Formula  System  Method  Remark  Result
clean (010) surface of orthorhombic NiSi (Pnma, b < a and b < c)  reaction Hf(NMe2)4 → C8H23HfN4* + H* (by C-H scission; Hf(NMe2)4 = tetrakis(dimethylamido)hafnium) at a full inhibitor layer of aniline (bound by aniline → C6H6N* + H*; 2.7 per nm²), 1.13 nm² slab cell, gas phase at 10 Pa  transition-state theory on rev-vdW-DF2//r2SCAN+rVV10  not checked against measurements; assumes that the H is carried off; the slab has a lower form; with estimated vibrations  log10 of the net rate per site in s⁻¹ at 150 °C, ignoring competing reactions -15.4; log10 of the net rate per site in s⁻¹ at 250 °C, ignoring competing reactions -14.1; log10 of the net rate per site in s⁻¹ at 350 °C, ignoring competing reactions -13.1
bare Cu(111)  reaction [C4H9S]* + HfI4 → I* + [C4H9S]HfI3 at a full inhibitor layer of butanethiol (bound by BuSH → C4H9S* + ½ H2; 6.1 per nm²), less one molecule per cell,, 1.48 nm² cell, gas at 10 Pa  transition-state theory on r2SCAN+rVV10  not checked against measurements; from a constrained structure, not a true saddle; the separated products may be too high; with estimated vibrations  log10 of the net rate per site in s⁻¹ at 150 °C, ignoring competing reactions -10.7; log10 of the net rate per site in s⁻¹ at 250 °C, ignoring competing reactions -9.0; log10 of the net rate per site in s⁻¹ at 350 °C, ignoring competing reactions -7.7
W (110), bare  reaction Hf(NMe2)4 → Hf(NMe2)3* + NMe2* (Hf(NMe2)4 = tetrakis(dimethylamido)hafnium) at a full inhibitor layer of (dimethylamino)dimethyl(3,3,3-trifluoropropyl)silane (bound by SiMe2(C2H4CF3)(NMe2) → SiC6H13NF3* + CH3*; 1.3 per nm²), 1.48 nm² slab cell, gas phase at 10 Pa  transition-state theory on rev-vdW-DF2//r2SCAN+rVV10  not checked against measurements; an unconfirmed saddle; the inhibitors move aside, over an unknown barrier; the product can fall back, so it assumes a further step that takes 1 s; with estimated vibrations  log10 of the net rate per site in s⁻¹ at 150 °C, ignoring competing reactions -14.3; log10 of the net rate per site in s⁻¹ at 250 °C, ignoring competing reactions -15.3; log10 of the net rate per site in s⁻¹ at 350 °C, ignoring competing reactions -16.0
amorphous Al2O3 surface with an OH density of 7.2 nm⁻²  reaction O-H* + MoO2(acac)2 → O-MoO2(acac)* + Hacac (MoO2(acac)2 = bis(acetylacetonato)dioxomolybdenum) at a full inhibitor layer of acetic acid (bound by AcOH + OH* → C2H3O2* + H2O; 5.4 per nm²), less one molecule per cell,, 1.11 nm² slab cell, gas phase at 10 Pa  transition-state theory on optB88-vdW//r2SCAN+rVV10  not checked against measurements; one patch of a glass that a learned potential made; the inhibitors move aside, over an unknown barrier; the reference layer relaxed to a lower form; the slab has a lower form; with estimated vibrations  log10 of the net rate per site in s⁻¹ at 150 °C, ignoring competing reactions -18.8; log10 of the net rate per site in s⁻¹ at 250 °C, ignoring competing reactions -14.8; log10 of the net rate per site in s⁻¹ at 350 °C, ignoring competing reactions -13.1
bare TiN(100) surface  reaction MoCl5 → MoCl4* + Cl* at a full inhibitor layer of phenol (bound by phenol → C6H5O* + ½ H2; 5.6 per nm²), less one molecule per cell,, 1.78 nm² slab cell, gas phase at 10 Pa  transition-state theory on rev-vdW-DF2//r2SCAN+rVV10  not checked against measurements; each molecule is taken to wait as the bound ion; from a constrained structure, not a true saddle; its electronic state is in doubt; the adsorbed precursor is ionized, so this holds only at about one per cell; the top may be a constrained point on the way into the layer; with estimated vibrations  log10 of the net rate per site in s⁻¹ at 250 °C, ignoring competing reactions -10.9; log10 of the net rate per site in s⁻¹ at 400 °C, ignoring competing reactions -7.5; log10 of the net rate per site in s⁻¹ at 550 °C, ignoring competing reactions -6.4
bare Mo(110)  reaction Mo(CO)6 → Mo(CO)5* + CO* at a full inhibitor layer of butyltrihydroxysilane (bound by Si(nBu)(OH)3 → SiC4H11O3* + ½ H2; 5.2 per nm²), 1.54 nm² cell, gas at 10 Pa  transition-state theory on optB88-vdW//r2SCAN+rVV10  not checked against measurements; an inhibitor lifts off the surface, over an unknown barrier; from a constrained structure, not a true saddle; includes a rearrangement of the surface; other bonds change too; the final products' energy is unknown; the inhibitors move aside, over an unknown barrier; the reference layer relaxed to a lower form; with estimated vibrations  log10 of the net rate per site in s⁻¹ at 150 °C, ignoring competing reactions -81.3; log10 of the net rate per site in s⁻¹ at 250 °C, ignoring competing reactions -66.5; log10 of the net rate per site in s⁻¹ at 350 °C, ignoring competing reactions -56.4
amorphous SiO2 surface with an OH density of 4.1 nm⁻²  reaction O-H* + MoCl5 → O-MoCl4* + HCl at a full inhibitor layer of octylphosphonic acid (bound by OctPO3H2 + OH* → PC8H18O3* + H2O; 4.1 per nm²), less one molecule per cell,, 1.45 nm² slab cell, gas phase at 10 Pa  transition-state theory on r2SCAN+rVV10  not checked against measurements; an unconfirmed saddle; one patch of a glass that a learned potential made; the reference layer relaxed to a lower form; the separated products may be too high; the slab has a lower form; with estimated vibrations  log10 of the net rate per site in s⁻¹ at 250 °C, ignoring competing reactions -4.4; log10 of the net rate per site in s⁻¹ at 400 °C, ignoring competing reactions -3.6; log10 of the net rate per site in s⁻¹ at 550 °C, ignoring competing reactions -3.1
amorphous Ta2O5 with 4.7 OH per nm², carrying the product of O-H* + Mo(NtBu)2(NMe2)2 → O-Mo(NtBu)2(NMe2)* + HNMe2  reaction Mo(NtBu)2(NMe2)* + H2 → MoH(NtBu)2* + HNMe2, 1.27 nm² cell, gas at 10 Pa  transition-state theory on rev-vdW-DF2//r2SCAN+rVV10  not checked against measurements; one patch of a glass that a learned potential made; the reference surface relaxed to a lower form; the slab has a lower form  log10 of the net rate per site in s⁻¹ at 150 °C, ignoring competing reactions -10.9; log10 of the net rate per site in s⁻¹ at 250 °C, ignoring competing reactions -8.4; log10 of the net rate per site in s⁻¹ at 350 °C, ignoring competing reactions -6.6; log10 of the net rate per site in s⁻¹ at 450 °C, ignoring competing reactions -5.4